Compound	Space group	Case	experiment	Theory	Result
Ti2AlN MAX phase	-	W-on-Ti substitution (W_Ti), substituted fraction x = 1/16	-	DFT-PBEsol	electronic DOS in a window of about ±0.4 eV centered on the Fermi energy 0.428 states/eV per atom
wurtzite GaAs	P63mc	(10-10) surface, 13.9 Å film	GaAs (zinc-blende, F-43m): surface energy = 0.86 J/m² ((110) face)	bond-order (force field)	surface energy 0.94 J m⁻²